Q: What does transition-state theory on rev-vdW-DF2//r2SCAN+rVV10 give for the reaction Mo(C6H6)2 → C12H11Mo* + H* (by C-H scission, on the surface's metal atoms) at a full inhibitor layer of aniline (bound by aniline → C6H6N* + ½ H2; 4.5 per nm²) on clean (100) surface of TiN (1.78 nm² surface unit cell, gas-phase pressure of 10 Pa) (remark: not checked against measurements; a spectator ligand has slipped on or left its metal; a structure isn't fully relaxed; with estimated vibrations)?
A: The log10 of the reaction probability per collision (250 °C) is -40.6.

Task: estimate the transition-state theory with Eckart tunneling on ωB97M-V//ωB97X-D3(BJ) result for the gas-phase proton-transfer reaction SiBr₄ + N₂H₄ → SiBr₃NHNH₂ + HBr (remark: this method missed its lab check on rates).
Answer: log10 of the reaction probability per collision (100 °C, high-pressure limit) -10.1, log10 of the reaction probability per collision (200 °C, high-pressure limit) -9.1, log10 of the reaction probability per collision (300 °C, high-pressure limit) -8.4 and log10 of the reaction probability per collision (400 °C, high-pressure limit) -7.9

Q: What does transition-state theory with Eckart tunneling on ωB97M-V//ωB97X-D3(BJ) give for the gas-phase ligand exchange Ru(C2H5)Cp(CO)2 + SiCl4 → RuCpCl(CO)2 + SiCl3CH2CH3 (remark: not checked against measurements; part of the path wasn't followed, so the barrier may be higher)?
A: The log10 of the reaction probability per collision (100 °C, high-pressure limit) is -24.9, the log10 of the reaction probability per collision (200 °C, high-pressure limit) is -20.9, the log10 of the reaction probability per collision (300 °C, high-pressure limit) is -18.3 and the log10 of the reaction probability per collision (400 °C, high-pressure limit) is -16.5.

Task: estimate the transition-state theory with Eckart tunneling on ωB97M-V//ωB97X-D3(BJ) result for the gas-phase proton-transfer reaction SnCl₄ + HCOOH → Sn(HCOO)Cl₃ + HCl (remark: this method missed its lab check on rates).
Answer: log10 of the reaction probability per collision (100 °C, high-pressure limit) -11.3, log10 of the reaction probability per collision (200 °C, high-pressure limit) -9.9, log10 of the reaction probability per collision (300 °C, high-pressure limit) -9.0 and log10 of the reaction probability per collision (400 °C, high-pressure limit) -8.3

Task: estimate the transition-state theory with Eckart tunneling on ωB97M-V//ωB97X-D3(BJ) result for the gas-phase proton-transfer reaction SiH₄ + HI → SiH₃I + H₂ (remark: this method missed its lab check on rates).
Answer: log10 of the reaction probability per collision (100 °C, high-pressure limit) -25.1, log10 of the reaction probability per collision (200 °C, high-pressure limit) -20.4, log10 of the reaction probability per collision (300 °C, high-pressure limit) -17.2 and log10 of the reaction probability per collision (400 °C, high-pressure limit) -15.0

Task: estimate the transition-state theory on r2SCAN+rVV10 result for the reaction MoCl5 → MoCl4* + Cl* on bare a-HfO₂ (1.19 nm² surface unit cell, gas-phase pressure of 10 Pa) (remark: this method missed its lab check on sticking probabilities; an upper limit; no saddle was found; one patch of a glass that a learned potential made).
Answer: log10 of the reaction probability per collision (250 °C) 0.0

Q: What does transition-state theory with Eckart tunneling on ωB97M-V//ωB97X-D3(BJ) give for the gas-phase silylation SiH2Cl2 + SiH2Cl2 → SiH2ClSiHCl2 + HCl (remark: not checked against measurements)?
A: The log10 of the reaction probability per collision (100 °C, high-pressure limit) is -39.4, the log10 of the reaction probability per collision (200 °C, high-pressure limit) is -32.1, the log10 of the reaction probability per collision (300 °C, high-pressure limit) is -27.2 and the log10 of the reaction probability per collision (400 °C, high-pressure limit) is -23.8.

Task: estimate the transition-state theory with Eckart tunneling on ωB97M-V//ωB97X-D3(BJ) result for the gas-phase reaction Hf(MeCp)2(CH3)2 + B(OH)(OSiH3)2 → Hf(OB(OSiH3)2)(MeCp)(CH3)2 + MeCpH (second reactant: a molecular model of boron's hydroxyl; surface modeled: silica; MeCpH: 1-methylcyclopentadiene) (remark: not checked against measurements; part of the path wasn't followed, so the barrier may be higher).
Answer: log10 of the reaction probability per collision (100 °C, high-pressure limit) -17.4, log10 of the reaction probability per collision (200 °C, high-pressure limit) -15.3, log10 of the reaction probability per collision (300 °C, high-pressure limit) -13.8 and log10 of the reaction probability per collision (400 °C, high-pressure limit) -12.8